When SiFI₂(a) → SiI₂(a) + F(a) on CoSi(100)-Co/Si is calculated with r2SCAN+rVV10//rev-vdW-DF2 (remark: not checked against measurements; the slab's lower magnetic state isn't used), the ΔEr (each adsorbed species calculated separately) is 0.10 eV.
When the reaction O-H* + (O)2WF4* → (O)3WF3* + HF (later ligand exchange; following O-H* + WF6 → O-WF5* + HF and then O-H* + O-WF5* → (O)2WF4* + HF; the grafted W is bonded to two O of the surface) on amorphous SiO₂ with 4.1 OH/nm² (1.45 nm² cell) is calculated with RPBE//r2SCAN+rVV10 (remark: not checked against measurements; may be largely strain; one patch of a glass that a learned potential made), the energy of reaction to the separated products is 1.02 eV and the surface reaction energy excluding product desorption is 2.36 eV.